First-principles data

At the DFT-HSE06 level, a Ti interstitial (Ti_i) in beta-Si3N4 (space group P63/m) (total magnetic moment 3 μB for q = +1 and 2 μB for q = 0) (remark: one charge is never the lowest (negative U); the carrier changes its orbital on the way; such barriers missed their lab check, and real ones can be far lower) shows a Marcus capture barrier (electron capture at charge +1) of 0.01 eV. According to scalar-relativistic Hartree-Fock, the carbon–palladium neutral-atom pair in isolation (lowest state found, E(AB) − E(A) − E(B)) (remark: not checked against measurements) has an interaction energy (1 Å apart) of 31.33 eV, an interaction energy (1.1 Å apart) of 17.55 eV, an interaction energy (1.2 Å apart) of 9.629 eV, an interaction energy (1.3 Å apart) of 5.038 eV, an interaction energy (1.4 Å apart) of 2.405 eV and an interaction energy (1.5 Å apart) of 0.914 eV. At the HSE06 + Boltzmann transport with a constant relaxation time level, Ir1 Si1 Y1 (space group Pnma) (r2SCAN-relaxed structure, b < a < c) (remark: the same calculation in r2SCAN missed its lab check on Hall coefficients for a constant mean free path; the mean Hall coefficient's sign depends on the scattering that is assumed) shows an ordinary weak-field Hall coefficient at 295 K (negative if electron-like) (field along a) of 4.49 ×10⁻¹⁰ m³/C, an ordinary weak-field Hall coefficient at 295 K (negative if electron-like) (field along b) of 4.72 ×10⁻¹⁰ m³/C, an ordinary weak-field Hall coefficient at 295 K (negative if electron-like) (field along c) of -5.08 ×10⁻¹⁰ m³/C and an ordinary weak-field Hall coefficient at 295 K (negative if electron-like) (averaged over directions) of 1.38 ×10⁻¹⁰ m³/C. At the transition-state theory on HSE06-D3(BJ)//r²SCAN+rVV10 level, the reaction O-H* + WF6 → O-WF5* + HF (first ligand exchange) on hydroxylated (101) surface of α-cristobalite SiO2, 4.9 OH nm⁻², all single silanols (in-plane supercell area 1.63 nm²) (remark: r2SCAN+rVV10 missed its lab check on barriers) shows a log10 of the rate constant of crossing the barrier in s⁻¹ (from the adsorbed state, 300 °C) of 3.6 and a log10 of the rate constant of crossing the barrier in s⁻¹ (from the adsorbed state, 400 °C) of 4.6. At the transition-state theory on r²SCAN+rVV10 level, the reaction PhNMe2 → C8H10N* + H* (by C-H scission, with the H going to the surface's N; PhNMe2 = N,N-dimethylaniline) on clean TiN(100) (1.16 nm² surface unit cell, gas-phase pressure of 10 Pa) (remark: this method missed its lab check on sticking probabilities; with estimated vibrations) shows a log10 of the prefactor of the reaction from the adsorbed state in s⁻¹ (250 °C) of 12.6 and a log10 of the rate constant of the reaction from the adsorbed state in s⁻¹ (250 °C) of 0.1. According to harmonic transition-state theory on optB88-vdW//rev-vdW-DF2, CHCHCHCHCH* + O* → CHCHCCHCH* + OH* on Mo(110) (remark: the same calculation in rev-vdW-DF2 missed its lab check on barriers) has a log10 of the forward rate constant in s⁻¹ (200 °C, per site at unit coverages) of -1.4, a log10 of the forward rate constant in s⁻¹ (300 °C, per site at unit coverages) of 1.1, a log10 of the forward rate constant in s⁻¹ (400 °C, per site at unit coverages) of 2.9 and a log10 of the backward rate constant in s⁻¹ (300 °C, per site at unit coverages) of 6.4. According to B2GP-PLYP-D3(BJ)//ωB97X-D3(BJ), the gas-phase dissociative ionization e⁻ + SiCpMe3 → SiCpMe2 + CH3⁺ + 2 e⁻ (remark: not checked against measurements) has a thermochemical threshold energy at 0 K of 13.62 eV. According to r²SCAN+rVV10, a free-standing (100) film of 6 cation layers cut from brookite (Pbca) TiO2 (indexed on a 9.2 × 5.4 × 5.1 Å cell, with 3 H2O taken up on each face per 28 Å² cell) (remark: not checked against measurements) has a mean cation Bader charge in cation layer 1 (counted from the surface, mean of both faces) of 2.31 e, a mean cation Bader charge in cation layer 2 (counted from the surface, mean of both faces) of 2.36 e and a mean cation Bader charge in cation layer 3 (counted from the surface, mean of both faces) of 2.35 e. According to DFT (LDA), monoclinic (P21/c) HfO2 with Al on 12.5% of the cation sites and compensating vacancies on 3.12% of the O sites, with the dopants clustered on neighbouring sites (fully relaxed Hf28Al4O62 supercell) has a mean static permittivity (at fixed strain) of 16.6, a lowest principal static permittivity (at fixed strain) of 14.4, a middle principal static permittivity (at fixed strain) of 16.6 and a highest principal static permittivity (at fixed strain) of 18.9. At the PBEsol ΔSCF on r²SCAN geometries level, N on S's site next to interstitial H in 2H-MoS2 (space group P63/mmc) (2H polytype, at the measured lattice, charge 0, atom: S with 3 Mo at 2.40 to 2.42 Å, 3.2 Å from the defect) (remark: such values missed their lab check, which had only other elements) shows a core-level S 2p binding-energy shift (relative to the perfect crystal) of -0.05 eV. At the DFT-r2SCAN level, (011)-twinned MnP-type NiSi with Ni replaced by P at the twin boundary (number of solute atoms per unit GB area = 3.01 nm⁻²) (remark: the solute changed the boundary's structure) shows a shortest P-Si distance of 2.26 Å, a shortest P-Ni distance of 2.35 Å, a Bader charge of the P solute of -1.29 e and an expansion normal to the boundary, relative to the clean one of 0.35 Å. At the r²SCAN+rVV10 level, the surface formed by adsorbing HBr on bare InP(110) at an areal density of 0.7 nm⁻² (1.47 nm² slab cell) shows a mean Bader charge before the modification (surface In bonded to 1 Br of the added atoms) of 0.87 e, a mean Bader charge after the modification (surface In bonded to 1 Br of the added atoms) of 1.08 e, a mean length of the intact back bonds to P before the modification (surface In bonded to 1 Br of the added atoms) of 2.512 Å and a mean length of the intact back bonds to P after the modification (surface In bonded to 1 Br of the added atoms) of 2.569 Å.